Calculated properties

| compound | symmetry | case | functional | remark | VBM depth below vacuum [eV] |
|---|---|---|---|---|---|
| LaNiBi (100) surface | #216 | LaBi termination above Ni, from the bulk band edges | HSE | - | 3.4 |
| In2MoO6 (101) surface | #136 | InO termination above O, from the bulk band edges | r²SCAN | - | 7.5 |
| Tutton salt Cs2Cr(SO4)2·6H2O (10-2) surface | - | 2 H termination above O, from the bulk band edges | r2SCAN+U | - | 3.3 |
| gamma-cobalt(II) metavanadate (010) surface | - | O (out of 3 O) termination above 2 O (out of 3 O) and V, from the bulk band edges | HSE | - | 7.9 |
| BaSeO3 | P21/m | (11-1) surface, ending in O over SeO, from the bulk band edges | r²SCAN | - | 6.0 |
| Sr2NiTeO6 | Fm-3m | (100) surface, ending in half a plane of Sr2O2 over NiTeO4, Sr2O2 and NiTeO4, from the bulk band edges | r2SCAN+U | - | 4.4 |
| AgCd2GaTe4 | I-42m | (110) surface, ending in Te over 2 Cd, from the bulk band edges | HSE | - | 5.6 |
| barium nickel tantalate (0001) surface | #164 | half a plane of Ni termination above Ba, from the bulk band edges | r2SCAN+U | - | 4.6 |
| PbBiVO5 | C2/m | (11-1) surface, ending in Pb over O, from the bulk band edges | r²SCAN | - | 5.7 |
| double perovskite lanthanum zinc titanate (001) surface | - | half a plane of La2O2 termination above 2 O, ZnTi, 2 O and La2O2, from the bulk band edges | r²SCAN | - | 5.2 |
| ZnB9N (0001) surface | #166 | Zn termination above 3 B, from the bulk band edges | HSE | - | 5.2 |
| ordered Cd0.5Zn0.5Te (11-20) surface | #160 | CdZnTe2 termination above CdZnTe2, from the bulk band edges | r2SCAN+rVV10 | - | 5.3 |
| MgAlON | Pca21 | (110) surface, ending in MgO over AlN, from the bulk band edges | HSE | - | 5.7 |
| C12H8Hg2I4N6 (11-1) surface | #2 | H (out of CH3) termination above CH2 (out of CH3) and 2 C, from the bulk band edges | r2SCAN+rVV10 | - | 5.9 |
| Tm(NO3)3 | P21/c | (101) surface, ending in O (out of NO3) over O (out of NO), half a plane of O, N (out of NO), TmO, NO2 (out of NO3) and NO2, from the bulk band edges | HSE | 4f levels left out | 9.1 |
| K2AuSb (110) surface | #63 | half a plane of K termination above Sb, from the bulk band edges | HSE | - | 2.8 |
| RbH2PO3 | P21/c | (011) surface, ending in H over H2O4, from the bulk band edges | HSE | - | 7.7 |
| SrLa2Ta2N6 | I4/mmm | (103) surface, ending in N over La and N, from the bulk band edges | HSE | - | 3.4 |
| Na2Mg(CO3)2 (0001) surface | #148 | Na termination above CO3, from the bulk band edges | HSE | - | 6.1 |
| GdAgSe2 (100) surface | #109 | GdAgSe2 termination above GdAgSe2, from the bulk band edges | HSE | - | 4.4 |
| AgZnScF6 (10-10) surface | #163 | Zn (out of ZnSc) termination above half a plane of F, half a plane of F, Sc (out of ZnSc) and Ag2F4, from the bulk band edges | HSE | - | 6.5 |
| YAgTe2 (100) surface | #113 | Te termination above YAg, from the bulk band edges | HSE | - | 5.9 |
| BaZn3(BO3)2F2 (0001) surface | #147 | F termination above Ba, from the bulk band edges | HSE | - | 6.6 |
| SrY2RhO6 (010) surface | #14 | O termination above O, O and Y, from the bulk band edges | r²SCAN | - | 4.0 |
| MgH4C4O6 (11-1) surface | #15 | MgH termination above 2 O, from the bulk band edges | HSE | - | 7.7 |
| YScS3 | Pnma | (001) surface, ending in 2 S over S, from the bulk band edges | r²SCAN | - | 6.3 |
| VP2O7 | P21 | (100) surface, ending in O over O, from the bulk band edges | r2SCAN+U | - | 8.2 |
| BaLa2Cr2TiO9 (111) surface | #65 | O (out of LaCrO) termination above half a plane of O, BaTi (out of BaTiO) and 2 O, from the bulk band edges | HSE | - | 5.4 |
| SrB2S4 (010) surface | #14 | S termination above B, from the bulk band edges | HSE | - | 6.2 |
| γ-tellurium(IV) oxide (001) surface | - | O termination above Te, from the bulk band edges | HSE | - | 7.8 |
| K3AuO | Pm-3m | (210) surface, ending in K2O over KAu, from the bulk band edges | r2SCAN+rVV10 | - | 2.6 |
| CaGeF6 | R-3 | (01-12) surface, ending in F over 2 F, from the bulk band edges | HSE | - | 11.6 |